Calculated properties

Formula & Space group & System & Functional & Remark & Result \\
\hline
beta-gallia & C2/m & S$_{O}$, charge +1, spin 1/2, on the O site with 3 Ga at a mean 1.91 Å, about C1 symmetry, nucleus: Ga with 5 O at 1.92 to 2.12 Å and 1 S at 2.32 Å, 2.32 Å from the atom with the most spin & r2SCAN on HSE06 geometries & this charge is never the stable one; the isotropic part lacks core polarization; in a test radical the isotropic part was over 25% off the all-electron value & isotropic ⁶⁹Ga hyperfine coupling a -39.0 MHz; axial ⁶⁹Ga hyperfine coupling b (A∥ = a + 2b) -0.66 MHz \\
amorphous gallium-zinc oxide (1:5 Ga:Zn) & - & O atom (bonded to 1 Ga and 3 Zn; 3.95 Å from the defect) at interstitial H (charge -1; as H on metal; nearest metals Zn at 1.6 Å, Zn at 1.7 Å, Zn at 2.7 Å, Zn at 2.9 Å and Zn at 3.0 Å) & LAK on r2SCAN geometries & such values missed their lab check; a learned potential made the glass; usually not the lowest form at this charge; includes a lasting rearrangement of the glass & quadrupole coupling C_Q of ¹⁷O -3.12 MHz \\
amorphous gallium-zinc oxide (1:1 Ga:Zn) & - & Zn atom (bonded to 4 O; 3.48 Å from the defect) at interstitial H (charge +1; as a hydroxyl; nearest metals Ga at 2.4 Å, Zn at 2.7 Å, Ga at 2.8 Å, Zn at 2.8 Å and Ga at 3.4 Å) & r²SCAN & not checked against measurements; a learned potential made the glass; without the cell's charged background, about 0.2 eV higher per unit of positive charge; with the core hole its sign may differ & initial-state Zn 1s binding-energy shift (relative to its element's mean in the defect-free film) -0.05 eV; initial-state Zn 1s binding-energy shift (relative to the same atom without the defect) 0.17 eV \\
thermal ALD of TiN on N/Ti-terminated TiN(100) from Ti(CH3)2Cp2, then NH3 & - & doses: 10 Pa for 2 s then 100 Pa for 10 s, with 5 s purges & a mean-field microkinetic model on RPBE//rev-vdW-DF2 (worse than guessing on published processes) & this model missed its lab check; the model lacks some of a nitride's states, so a lack of growth may be false; the model has no sink for the precursor's carbon, so any that stays limits growth; no growth of TiN; that may be false, as this functional puts deposition too far uphill & net N growth per cycle (100 °C) 0.00 atoms/nm²; net Ti growth per cycle (100 °C) 0.00 atoms/nm²; net N growth per cycle (200 °C) 0.00 atoms/nm²; net Ti growth per cycle (200 °C) 0.00 atoms/nm²; net N growth per cycle (300 °C) 0.00 atoms/nm²; net Ti growth per cycle (300 °C) 0.00 atoms/nm² \\
Ni3Si & Pm-3m & P migration by the interstitial mechanism, on the way P takes a site of Ni and pushes that atom out, under 1 bar of P2, as if the solution stayed dilute and no compound formed & PBEsol + harmonic transition-state theory on rescaled r2SCAN geometries and vibrations & not checked against measurements; the small cell strains the interstitial, raising its energy; the small cell strains the saddle, raising its energy; one saddle of the network is mostly a move of host atoms, with an assumed prefactor; one hop wasn't confirmed by a DFT saddle, so a barrier may be higher & log10 of the permeability in atoms/(m s) (100 °C) -12.3; log10 of the permeability in atoms/(m s) (400 °C) 0.9; log10 of the permeability in atoms/(m s) (800 °C) 7.2 \\
amorphous HfO$_2$ film with TiN(111) top and bottom electrodes and 5.2 × 10¹⁴ cm⁻² of extra oxygen & - & O atom (bonded to 2 Hf at 2.19 to 2.29 Å and 3 Ti at 2.21 to 2.38 Å; 1.4 Å outside the electrode's outer plane) in a stack & LAK ΔSCF on r2SCAN geometries & atoms' shifts narrowly missed their lab check; one small model of the interface; the stack has a lower, rebuilt form; the oxide's binding energies are probably too high & core-level O 1s binding energy (from the Fermi level, calibrated to one measured line) 531.69 eV \\
amorphous gallium-zinc oxide (2:1 Ga:Zn) & - & O atom (bonded to 2 Ga and 1 Zn; 2.65 Å from the defect) at interstitial H (charge -1; as a hydroxyl; nearest metals Zn at 2.2 Å, Zn at 2.5 Å, Ga at 2.5 Å, Ga at 2.7 Å and Ga at 2.7 Å) & r²SCAN & such values missed their lab check; a learned potential made the glass; the structure isn't a minimum in HSE06; metals trap two of the electrons; includes a lasting rearrangement of the glass & quadrupole coupling C_Q of ¹⁷O 4.46 MHz; field-gradient asymmetry η 0.70 \\
H-terminated Si(111) (initially one H per surface Si) with 0.9 H atoms per nm² replaced by I & - & recoil ejection of I from the surface, T = 0 K, cell area A = 1.15 nm², outward recoil ⊥ surface, outermost I bound to 1 surface Si & PBEsol on r2SCAN geometries & the same calculation in r2SCAN missed its lab check on differences between elements' cohesive energies & frozen-atom removal energy (to take neutral I far away with every atom frozen) 3.34 eV \\
clean (001) surface of Si$_{0.25}$Ge$_{0.75}$, 2×1-reconstructed & - & band of the symmetric P-H stretch of PH2 bonded to Si (one mode per cell) at the reacting site after the step PH3(g) → PH2* + H* (at the two atoms of one dimer (bare Si and bare Si)), lateral cell size 2.5 nm² & r2SCAN+rVV10 & the product may have lower forms & mean length of the stretching bonds 1.424 Å; Cartesian force constant between the bond's two atoms (along the bond) 19.4 eV/Å² \\
O on N's site with added H near the interface of Al2SiO5 on GaN(0001) & - & Ga-face GaN(0001)/Al$_2$SiO$_5$, interface no. 1, 4.1 Å on the GaN side & r²SCAN & one site in one model; not checked against measurements & binding energy (positive if bound) relative to a free H atom (charge +1 before and after) -0.20 eV; binding energy (positive if bound) relative to a free H atom (Fermi level at the CBM of GaN) 1.44 eV \\
(101) face of α-cristobalite (SiO$_2$) bearing 4.9 single silanols (≡Si–OH) per square nanometre & - & reaction O-H* + Si2Cl6 + H2O → O-Si(SiCl3)Cl2* + HCl + H2O (first ligand exchange; SiCl3 = trichlorosilyl), periodic cell with a 1.63 nm² cross section & HSE06-D3(BJ)//r2SCAN+rVV10 & not checked against measurements & co-adsorption energy of both molecules before reaction (negative if bound) -1.46 eV; reaction energy (from the separated reactants to the separated products) -0.66 eV; reaction energy (from the separated reactants to the separated products, at the best site found) -0.76 eV; reaction energy (from the separated reactants to the adsorbed products, before desorption) -1.61 eV; desorption energy of both gaseous products 0.95 eV \\
Ti & P63/mmc & Hf migration by the vacancy mechanism, on Ti's site, paired with a vacancy of Ti & optB86b-vdW on r2SCAN geometries & the same calculation in r2SCAN missed its lab check on differences between solutes; a structure wasn't relaxed in its final electronic state & activation energy of diffusion with equilibrium vacancies 2.61 eV; activation energy of diffusion at a fixed vacancy concentration 0.43 eV \\
ZnF$_2$ in its bulk form & P42/mnm & etch reaction ZnF2(s) + THF(g) → ZnF2(THF)(g) & ωB97M-V//r2SCAN+rVV10 & only r2SCAN+rVV10 has a lab check's verdict & overall reaction energy per atom removed 1.87 eV \\
InGaZnO$_4$ (IGZO) & P2/m & (Sn$_{Ga}$–v$_{In}$) defect complex, cations ordered, In site, first shell of 6 O with mean distance 2.19 Å, m$_{tot}$ = 2 μB at q = 0 and 1 μB at q = -1 & HSE06 + one-dimensional multiphonon theory & one charge is never the lowest (negative U); the same atoms are lower as another defect; the carrier changes its orbital on the way; from an extrapolated curve; near or past the s-wave limit, so it only shows fast capture; such values missed their lab check badly, and real capture can be far faster & direct multiphonon capture cross-section at 300 K (hole capture at charge -1) 1.1e-13 cm²; direct multiphonon capture cross-section at 150 K (hole capture at charge -1) 2.6e-13 cm²; direct multiphonon capture cross-section at 450 K (hole capture at charge -1) 6.6e-14 cm²; direct multiphonon capture coefficient at 300 K (hole capture at charge -1) 9.3e-07 cm³/s; activation energy of the capture cross-section near 300 K (hole capture at charge -1) -0.03 eV \\
clean ($\bar{1}$11) facet of m-HfO$_2$ & - & band of the Hf-Cl stretch of Cl bonded to Hf (one mode per cell) at the reacting site before the step HfCl3* → HfCl2* + Cl* (earlier: HfCl4 dissociates at its bond to Cl), lateral cell size 1.3 nm² & r2SCAN+rVV10 & such values missed their lab check in r2SCAN+rVV10 & harmonic wavenumber 398 cm-1 \\
proton-transfer transition state of the gas-phase ligand exchange PtF$_6$ + CH$_3$C(O)OH → Pt(CH$_3$C(O)O)F$_5$ + HF & - & S = 1 pathway & ωB97X-D3(BJ) & - & magnitude of the imaginary frequency 135 cm-1; total Hirshfeld charge on the first reactant's atoms -0.26 e; net spin population on the first reactant's atoms 1.00 \\
GeO$_2$/Ge(001) stack (structure 2) & - & Ge atom (bonded to 1 F at 1.73 Å, 2 O at 1.75 Å and 1 Ge at 2.43 Å; bonded to the added F; 0.9 Å into the amorphous GeO2 from the interface) at a Ge dangling bond (backed by two O and one Ge) with added F (charge 0; 1.7 Å into the amorphous GeO2 from the interface) in a stack & PBEsol ΔSCF on HSE06 geometries & atoms' shifts narrowly missed their lab check; one small model of the interface & core-level Ge 2p binding-energy shift (relative to the same atom without the defect) 0.33 eV; initial-state part of the Ge 2p shift (relative to the same atom without the defect) 0.16 eV; final-state (screening) part of the Ge 2p shift (relative to the same atom without the defect) 0.17 eV \\
Y in place of Hf at the 180° domain wall on (010) in polar orthorhombic (Pca21) HfO2 & - & with the tetragonal pattern kept and the polar layers in register, at -2% biaxial strain across the polar axis, charge -1, defect at (0, 0, 0) of the non-polar parent's cell, one defect per 52 Å² of wall & r2SCAN+rVV10 & - & shortest bond of Y (at its best place at the wall) 2.18 Å; Bader charge of Y (at its best place at the wall) 2.25 e; shortest bond of Y (in its preferred domain) 2.13 Å; Bader charge of Y (in its preferred domain) 2.24 e \\
elementary step MoF$_6$(ads) + H(ads) → MoF$_5$(ads) + HF(ads) on Si-terminated Mo$_3$Si(110) at a precoverage of 14.8 H nm⁻² & - & simulation cell of 1.35 nm² in the surface plane & r2SCAN+rVV10//rev-vdW-DF2 & the same calculation in rev-vdW-DF2 missed its lab check on clean surfaces' barriers; the layer rearranges into a higher form than its reference, and a lower one may exist & activation barrier from the separately adsorbed reactants 2.07 eV; energy of the transition state less that on the clean surface, both relative to the gas 0.18 eV \\
splitting of SiH$_3$CH$_3$* into co-products CH$_3$* and SiH$_3$* on the (110) face of tungsten & - & - & RPBE//rev-vdW-DF2 & it probably has a faster way to split & activation barrier from the adsorbed reactant 1.21 eV; energy of the transition state relative to the gas-phase reactant -0.94 eV \\
gallium aluminum arsenide Ga$_7$AlAs$_8$ & F$\bar{4}$3m & Zr$_{Al}$, alloy with an ordered atomic arrangement & DD-RSH-CAM & spin-orbit coupling matters here, and is left out; less sure for a partly filled d or f shell; this method missed its lab check & transition level above valence band (+1/0) 1.15 eV; transition level below conduction band (+1/0) 0.56 eV \\
TiSi$_2$ (titanium disilicide) & Fddd & rhodium atoms randomly occupying titanium lattice sites, 11.9 defects per 100 lattice sites, i.e. 36% of the Ti sublattice & GGA-PBEsol & - & density 5.08 g/cm³; volume change from the perfect crystal with as many sites (uncertain by 0.5 points or more) -2.2 % \\
Al$_3$Sc (scandium trialuminide) & Pm$\bar{3}$m & gallium atoms randomly occupying aluminum lattice sites, 25.0 defects per 100 lattice sites, i.e. 33% of the Al sublattice & GGA-PBEsol & - & shortest distance from Ga to the nearest Ga 2.85 Å; shortest distance from Ga to the nearest Sc 2.82 Å; shortest distance from Ga to the nearest Al 2.82 Å; shortest distance from Sc to the nearest Sc 3.95 Å; shortest distance from Sc to the nearest Al 2.84 Å; shortest distance from Al to the nearest Al 2.82 Å \\
bilayer of WSiGeN4 (N-Ge-N-W-N-Si-N from the bottom) on MoSi2N4 in AbBcBbA CaAbAaC stacking & - & stacking notation starts at the bottom, capitals mark anions, common in-plane lattice imposed on the layers & HSE06-D3(BJ) on r2SCAN+rVV10 geometries & not checked against measurements & electrostatic potential step (vacuum above minus below) 476.4 mV \\
inward diffusion of F at the Si-terminated tetragonal WSi2(112) surface & - & the most weakly bound atom of an adsorbed layer of 4.8 F atoms/nm² (4 per cell), with the others left on the surface, from its most stable site up to 2.15 Å deep to that 2.15 to 4.3 Å deep & BEEF-vdW + harmonic transition-state theory on rescaled rev-vdW-DF2 geometries and vibrations & not checked against measurements; a host atom moved far off its site & log10 of the rate constant in s⁻¹ (200 °C) -19.1; log10 of the rate constant in s⁻¹ (300 °C) -13.6; log10 of the rate constant in s⁻¹ (400 °C) -9.6 \\
amorphous indium gallium zinc oxide with an atomic ratio of In:Ga:Zn = 2:1:3 & - & O atom (bonded to 1 In, 1 Ga and 1 Zn at 1.83 to 2.17 Å), melt-quench model no. 7, without defects & HSE06 on r2SCAN geometries & such values missed their lab check; a learned potential made the glass & quadrupole coupling C_Q of ¹⁷O 3.47 MHz \\
H-terminated Si$_{0.5}$Ge$_{0.5}$(100)-(2×1), one H per dimer atom, with Cl replacing H at 0.8 nm⁻² & - & recoil ejection of Cl from the surface, outward normal impulse on an outermost chlorine atom bound to 1 surface silicon atom, recoil energy 4.978 eV, one trajectory in a 1.22 nm² simulation cell at 0 K & r2SCAN molecular dynamics & - & force pulling the Cl back (at 10.2 fs) 2.48 eV/Å; force pulling the Cl back (at 22.52 fs) 2.22 eV/Å; force pulling the Cl back (at 35.72 fs) 1.78 eV/Å; force pulling the Cl back (at 53.32 fs) 1.11 eV/Å; force pulling the Cl back (at 77.52 fs) 0.41 eV/Å \\
gas-phase dissociative ionization e⁻ + S(OH)(OtBu) → S(OtBu) + OH⁺ + 2 e⁻ & - & - & B2GP-PLYP-D3(BJ)//ωB97X-D3(BJ) & not checked against measurements & thermochemical threshold energy at 0 K 15.91 eV \\
H_i defect in amorphous In-Ga-Zn oxide, cation ratio In:Ga:Zn = 2:3:1 & - & 174-atom model no. 6 & HSE06 + transition-state theory with r2SCAN prefactors & a learned potential made the glass; the activation energy is too high, to judge by measurements & log10 of the defect's diffusivity in cm²/s (charge +1, at 100 °C) -19.3; log10 of the defect's diffusivity in cm²/s (charge +1, at 200 °C) -15.6; log10 of the defect's diffusivity in cm²/s (charge +1, at 300 °C) -13.3; log10 of the defect's diffusivity in cm²/s (charge +1, at 400 °C) -11.6 \\
β-ZrF4(-111) & - & ligand transfer F* + AlH(CH3)2 → H* + AlF(CH3)2, which hands H to a top Zr atom (originally bonded to 6 F), 1.80 nm² cell & r2SCAN+rVV10 & this method missed its lab check on barriers; a higher saddle may lie on the way; a lower path may exist & activation barrier (from the adsorbed state) 0.60 eV; transition-state energy (relative to the separated reactants) -1.00 eV; reverse barrier (from the adsorbed products) 0.22 eV; overall barrier (largest rise from any state to a later one, desorption included) 2.15 eV \\
rock-salt AlN co-doped with 8.33 at.% Li and 16.7 at.% Si (cation basis) & - & σ = 0, single SQS configuration, Al$_{36}$Si$_8$Li$_4$N$_{48}$ & r²SCAN & the same calculation in r2SCAN+rVV10 missed its lab check & energy relative to the wurtzite phase 389.6 meV per formula unit \\
cyclo[C(O)CCH$_2$CH$_2$CHCCH$_2$CH$_2$]_ad + O_ad → cyclo[C(O)CCHCH$_2$CHCCH$_2$CH$_2$]_ad + OH_ad on the (111) surface of Pt & - & - & harmonic transition-state theory on optB88-vdW//rev-vdW-DF2 & the same calculation in rev-vdW-DF2 missed its lab check on barriers & log10 of the forward rate constant in s⁻¹ (200 °C, per site at unit coverages) 2.9; log10 of the forward rate constant in s⁻¹ (300 °C, per site at unit coverages) 4.7; log10 of the forward rate constant in s⁻¹ (400 °C, per site at unit coverages) 6.0; log10 of the backward rate constant in s⁻¹ (300 °C, per site at unit coverages) 0.7 \\